Calculated properties

rev-vdW-DF2//r2SCAN+rVV10 run on rearranged form of bare monoclinic ZrO2(001), after replacing 0.9 O per nm² by 2 Cl each, reaction O(surface) + 2 HCl(g) → 2 Cl(surface) + H2O(g), 1.07 nm² cell (remark: not checked against measurements) finished: mean reaction energy (from zero up to this coverage) = -2.70 eV
RPBE//r2SCAN+rVV10 run on S-adsorbed Ge(100) (θ = 12.5 S/nm², clean starting surface: p(2×2), buckled dimers), reaction H2S(g) → S(surface) + H2(g), lateral cell area of 1.28 nm² (remark: r2SCAN+rVV10 missed its lab check on metals; a rebuilt layer, which a real surface needn't reach) finished: mean reaction energy (from zero up to this coverage) = -0.39 eV
HSE06//r2SCAN+rVV10 run on NH2/H-terminated GaN(10-10) (NH2 on every top Ga, H on every top N) with 2.0 NH2 nm⁻² exchanged for Br, reaction NH2(surface) + HBr(g) → Br(surface) + NH3(g), lateral cell area of 0.99 nm² (remark: not checked against measurements) finished: mean reaction energy (from zero up to this coverage) = -1.17 eV, mean reaction energy (from 1.0 per nm² up to this coverage) = -1.16 eV
rev-vdW-DF2//r2SCAN+rVV10 run on Ag(111) + 1.2 F/nm² (adsorbed on the bare surface), reaction HF(g) → F(surface) + 1/2 H2(g), lateral cell area of 0.86 nm² (remark: r2SCAN+rVV10 missed its lab check) finished: mean reaction energy (from zero up to this coverage) = 0.16 eV
rev-vdW-DF2//r2SCAN+rVV10 run on AlN(0001) (0.75 ML NH2 and 0.25 ML NH3 filling the Al top sites) + 4.0 HCl adsorbed per nm², reaction HCl(g) → HCl(surface, split or whole), lateral cell area of 1.00 nm² (remark: not checked against measurements; the polar slab has an unscreened field) finished: mean reaction energy (from zero up to this coverage) = -1.28 eV, mean reaction energy (from 2.0 per nm² up to this coverage) = -1.09 eV
r2SCAN+rVV10 run on initially bare rutile SnO2(110), after replacing 2.3 O per nm² by S, reaction O(surface) + 1/2 S2(g) → S(surface) + 1/2 O2(g), lateral cell area of 1.29 nm² (remark: not checked against measurements; sensitive to the slab's thickness) finished: mean reaction energy (from zero up to this coverage) = 1.04 eV
rev-vdW-DF2//r2SCAN+rVV10 run on N-adsorbed Si(100) (θ = 1.7 N/nm², clean starting surface: p(2×2), buckled dimers), reaction 1/2 N2(g) → N(surface), lateral cell area of 1.18 nm² (remark: r2SCAN+rVV10 missed its lab check on metals; a rebuilt layer, which a real surface needn't reach) finished: mean reaction energy (from zero up to this coverage) = -1.16 eV
RPBE//r2SCAN+rVV10 run on Br/ZrN(100) with 1.2 Br atoms nm⁻² adsorbed on the originally clean surface, reaction Br(g) → Br(surface), lateral cell area of 0.84 nm² (remark: not checked against measurements) finished: mean reaction energy (from zero up to this coverage) = -3.71 eV
HSE06//r2SCAN+rVV10 run on initially bare Cu2O(111) surface at HCl coverage of 9.7 nm⁻², reaction HCl(g) → HCl(surface, split or whole), lateral cell area of 1.24 nm² (remark: not checked against measurements; a rebuilt layer, which a real surface needn't reach) finished: mean reaction energy (from zero up to this coverage) = -1.39 eV, mean reaction energy (from 7.3 per nm² up to this coverage) = -1.23 eV
rev-vdW-DF2//r2SCAN+rVV10 run on initially bare diamond(100), with symmetric dimers (2×1), after adsorbing 1.0 HCl per nm², reaction HCl(g) → HCl(surface, split or whole), lateral cell area of 1.01 nm² (remark: r2SCAN+rVV10 missed its lab check on metals; r2SCAN+rVV10's magnetism here may be an artefact) finished: mean reaction energy (from zero up to this coverage) = -3.26 eV
HSE06//r2SCAN+rVV10 run on restructured fluorinated rutile-TiO2(110) slab with bridging and terminal F, 3.5 O per square nanometre each swapped for 2 F, reaction O(surface) + 2 HF(g) → 2 F(surface) + H2O(g), lateral cell area of 1.15 nm² (remark: not checked against measurements; a rebuilt layer, which a real surface needn't reach; sensitive to the slab's thickness) finished: mean reaction energy (from zero up to this coverage) = -0.94 eV, mean reaction energy (from 2.6 per nm² up to this coverage) = -0.87 eV
RPBE//r2SCAN+rVV10 run on β-Si3N4(10-10) with 4.5 NH2 and 4.5 NH per nm², in which Cl has replaced 3.0 NH2 per nm², reaction NH2(surface) + 1/2 Cl2(g) → Cl(surface) + 1/2 N2(g) + H2(g), lateral cell area of 1.32 nm² (remark: not checked against measurements) finished: mean reaction energy (from zero up to this coverage) = -0.34 eV
RPA@PBEsol//r2SCAN+rVV10 run on rearranged form of fluorinated α-Al2O3(1-102), with terminal F and bridging F, after replacing 4.9 O per nm² by 2 F each, reaction O(surface) + 2 HF(g) → 2 F(surface) + H2O(g), lateral cell area of 1.22 nm² (remark: not checked against measurements; a rebuilt layer, which a real surface needn't reach) finished: mean reaction energy (from zero up to this coverage) = -1.53 eV
RPBE//r2SCAN+rVV10 run on (111) surface of CoSi2, terminated by a Si-Co-Si trilayer and initially bare, after adsorbing 24.6 O per square nanometre, reaction 1/2 O2(g) → O(surface), lateral cell area of 1.10 nm² (remark: not checked against measurements; a rebuilt layer, which a real surface needn't reach; the slab may be too thin) finished: mean reaction energy (from zero up to this coverage) = -3.51 eV, mean reaction energy (from 16.4 per nm² up to this coverage) = -3.38 eV
r2SCAN+rVV10 run on Ir(100) + 3.4 Br/nm² (adsorbed on the bare surface), reaction 1/2 Br2(g) → Br(surface), lateral cell area of 1.18 nm² (remark: this method missed its lab check) finished: mean reaction energy (from zero up to this coverage) = -2.30 eV, mean reaction energy (from 0.9 per nm² up to this coverage) = -2.28 eV
(RPA+rSE)@PBEsol//r2SCAN+rVV10 run on initially bare monoclinic WO3(001), after replacing 1.8 O per nm² by 2 Br each, reaction O(surface) + 2 HBr(g) → 2 Br(surface) + H2O(g), 1.08 nm² cell (remark: not checked against measurements; rSE may overbind here) finished: mean reaction energy (from zero up to this coverage) = -0.97 eV
RPBE//r2SCAN+rVV10 run on fluorinated m-HfO2(001) (7.6 bridging F nm⁻²) after exchange of 5.7 O nm⁻² for 2 F apiece, reaction O(surface) + 2 HF(g) → 2 F(surface) + H2O(g), lateral cell area of 1.05 nm² (remark: not checked against measurements; the starting surface has a lower form) finished: mean reaction energy (from zero up to this coverage) = -0.90 eV, mean reaction energy (from 3.8 per nm² up to this coverage) = -0.17 eV
rev-vdW-DF2//r2SCAN+rVV10 run on surface formed by adsorbing HBr on bare rutile GeO2(110) at an areal density of 1.9 nm⁻², reaction HBr(g) → HBr(surface, split or whole), lateral cell area of 1.07 nm² (remark: not checked against measurements; sensitive to the slab's thickness) finished: mean reaction energy (from zero up to this coverage) = -1.65 eV, mean reaction energy (from 0.9 per nm² up to this coverage) = -1.64 eV
rev-vdW-DF2//r2SCAN+rVV10 run on initially bare Al(100), after adsorbing 9.4 Br per nm², reaction Br(g) → Br(surface), 1.27 nm² cell (remark: r2SCAN+rVV10 missed its lab check; a rebuilt layer, which a real surface needn't reach) finished: mean reaction energy (from zero up to this coverage) = -3.07 eV
RPBE//r2SCAN+rVV10 run on I/InP(110) with 12.2 I atoms nm⁻² adsorbed on the originally clean surface, reaction 1/2 I2(g) → I(surface), lateral cell area of 1.47 nm² (remark: r2SCAN+rVV10 missed its lab check on metals; a lower structure may exist; a rebuilt layer, which a real surface needn't reach) finished: mean reaction energy (from zero up to this coverage) = -0.43 eV, mean reaction energy (from 10.9 per nm² up to this coverage) = -0.11 eV
r2SCAN+rVV10 run on Rh(111) + 4.0 Br/nm² (adsorbed on the bare surface), reaction Br(g) → Br(surface), lateral cell area of 0.75 nm² (remark: this method missed its lab check; r2SCAN+rVV10's magnetism here may be an artefact) finished: mean reaction energy (from zero up to this coverage) = -3.57 eV
rev-vdW-DF2//r2SCAN+rVV10 run on Nb(110) + 4.3 F/nm² (adsorbed on the bare surface), reaction 1/2 F2(g) → F(surface), lateral cell area of 0.92 nm² (remark: r2SCAN+rVV10 missed its lab check) finished: mean reaction energy (from zero up to this coverage) = -4.76 eV, mean reaction energy (from 3.3 per nm² up to this coverage) = -4.74 eV
RPBE//r2SCAN+rVV10 run on initially bare 4H-SiC(11-20), after adsorbing 18.6 Cl per nm², reaction Cl(g) → Cl(surface), 1.07 nm² cell (remark: r2SCAN+rVV10 missed its lab check on metals; a rebuilt layer, which a real surface needn't reach) finished: mean reaction energy (from zero up to this coverage) = -2.39 eV
RPBE//r2SCAN+rVV10 run on initially bare Mo(100), after adsorbing 7.6 Br per nm², reaction Br(g) → Br(surface), 0.79 nm² cell (remark: r2SCAN+rVV10 missed its lab check; r2SCAN+rVV10's magnetism here may be an artefact) finished: mean reaction energy (from zero up to this coverage) = -3.35 eV
rev-vdW-DF2//r2SCAN+rVV10 run on surface formed by adsorbing 3.5 O per nm² on clean NiSi(010) (Miller indices in the Pnma cell whose shortest axis is b), reaction H2O(g) → O(surface) + H2(g), lateral cell area of 1.13 nm² (remark: not checked against measurements; a rebuilt layer, which a real surface needn't reach; the starting surface has a lower form) finished: mean reaction energy (from zero up to this coverage) = -1.31 eV
RPBE//r2SCAN+rVV10 run on reconstructed hydroxylated tetragonal SrTiO3(001), SrO-terminated, with OH bridging two Sr and lattice OH, after replacing 1.7 OH per nm² by Br, reaction OH(surface) + HBr(g) → Br(surface) + H2O(g), lateral cell area of 1.21 nm² (remark: not checked against measurements) finished: mean reaction energy (from zero up to this coverage) = -1.10 eV, mean reaction energy (from 0.8 per nm² up to this coverage) = -1.04 eV
HSE06//r2SCAN+rVV10 run on rearranged form of α-cristobalite SiO2(101) with NH2, after replacing 4.9 NH2 per nm² by F, reaction NH2(surface) + 1/2 F2(g) → F(surface) + 1/2 N2(g) + H2(g), 1.63 nm² cell (remark: not checked against measurements; a rebuilt layer, which a real surface needn't reach; the surface is metastable, as it has a lower form) finished: mean reaction energy (from zero up to this coverage) = -2.60 eV
r2SCAN+rVV10 run on reconstructed clean C54-TiSi2(001) after adsorption of 3.8 I per nm², reaction HI(g) → I(surface) + 1/2 H2(g), lateral cell area of 1.57 nm² (remark: not checked against measurements; a rebuilt layer, which a real surface needn't reach; r2SCAN+rVV10's magnetism here may be an artefact) finished: mean reaction energy (from zero up to this coverage) = -2.00 eV
r2SCAN+rVV10 run on pristine p(2×2)-reconstructed Si0.5Ge0.5(100) slab with tilted dimers after O adsorption at 9.8 per nm², reaction O(g) → O(surface), lateral cell area of 1.23 nm² (remark: this method missed its lab check on metals; a rebuilt layer, which a real surface needn't reach; one random arrangement of the alloy) finished: mean reaction energy (from zero up to this coverage) = -7.04 eV
r2SCAN+rVV10 run on W(110) + 3.5 Br/nm² (adsorbed on the bare surface), reaction 1/2 Br2(g) → Br(surface), lateral cell area of 0.85 nm² (remark: this method missed its lab check) finished: mean reaction energy (from zero up to this coverage) = -2.89 eV, mean reaction energy (from 1.2 per nm² up to this coverage) = -2.89 eV
RPA@PBEsol//r2SCAN+rVV10 run on O/GaAs(110) with 17.7 O atoms nm⁻² adsorbed on the originally clean surface, reaction H2O(g) → O(surface) + H2(g), lateral cell area of 1.35 nm² (remark: r2SCAN+rVV10 missed its lab check on metals; a rebuilt layer, which a real surface needn't reach) finished: mean reaction energy (from zero up to this coverage) = 0.03 eV
RPBE//r2SCAN+rVV10 run on Ru(10-10) + 6.5 S/nm² (adsorbed on the bare surface), reaction S(g) → S(surface), lateral cell area of 0.92 nm² (remark: r2SCAN+rVV10 missed its lab check; r2SCAN+rVV10's magnetism here may be an artefact) finished: mean reaction energy (from zero up to this coverage) = -5.14 eV